Calculated properties

At the r2SCAN meta-GGA level, ordered Mg<sub>0.4</sub>Cd<sub>0.2</sub>Zn<sub>0.4</sub>S (I-4m2) shows a heat of formation of -1.2 eV per atom.